{"formula": "Y4In2O9", "sg": "P21/c", "xc": "r2SCAN", "calculated E_gap [eV]": 2.74}
{"formula": "NbHTe2", "sg": "R3m", "xc": "r2SCAN+rVV10", "calculated E_gap [eV]": 1.17}
{"formula": "monoclinic TmCuW₂O₈", "sg": "No. 13", "xc": "HSE06", "ΔE_f [eV/atom]": -2.30}
{"formula": "tetragonal BeCdSi₂P₄", "sg": "No. 121", "xc": "HSE06", "calculated E_gap [eV]": 1.46}
{"formula": "Li2CdSb", "sg": "Fm-3m", "xc": "r2SCAN+rVV10", "calculated E_gap [eV]": 0.00}
{"formula": "hexagonal SrB₂", "sg": "No. 191", "xc": "r2SCAN", "V/N [Å³ per atom]": 14.0}
{"formula": "tetragonal Sr₂BeN₂", "sg": "No. 139", "xc": "HSE06", "magnetic moment [μB/atom]": 0.00}
{"formula": "monoclinic Ti₂FeRu₄RhB₂", "sg": "No. 10", "case": "(201̄)-oriented surface", "xc": "r2SCAN", "E_surf [J m⁻²]": 2.73}
{"formula": "orthorhombic Ge₂ON₂", "sg": "No. 36", "case": "(110)-oriented surface, atoms: as cut", "xc": "HSE06, as a correction to r2SCAN", "ionization energy (HSE06) [eV]": 7.31, "HSE06 electron affinity [eV]": 2.86}
{"formula": "arsenopyrite-type RuAsS", "case": "neutral arsenic vacancy (VAs), As-rich growth conditions", "xc": "r2SCAN+rVV10", "E_f [eV]": 3.49}
{"formula": "triclinic La₁₂Sn₅Se₂₈", "sg": "No. 1", "xc": "r2SCAN+rVV10", "magnetic moment [μB/atom]": 0.00}
{"formula": "monoclinic Mg₈NiSc₁₅O₃₂", "sg": "No. 12", "xc": "PBE0", "remark": "the magnetic order is undecided", "magnetic moment [μB/atom]": 0.02}
{"formula": "Mg3Ga2S6", "sg": "R3", "case": "neutral Mg vacancy, Mg-rich", "xc": "r2SCAN", "E_f [eV]": 4.74}
{"formula": "Ta54N", "sg": "P-4m2", "case": "no spin", "xc": "r2SCAN", "density [g/cm3]": 16.52, "E_coh [eV/atom]": 7.92, "density of states at the Fermi energy [per eV per atom]": 1.128}
{"formula": "rhombohedral Sn₇RuO₁₆", "sg": "No. 148", "xc": "r2SCANh", "calculated E_gap [eV]": 1.83}
{"formula": "tetragonal CrNb₇Si₈O₃₂", "sg": "No. 121", "xc": "r2SCAN", "ΔE_f [eV/atom]": -2.79}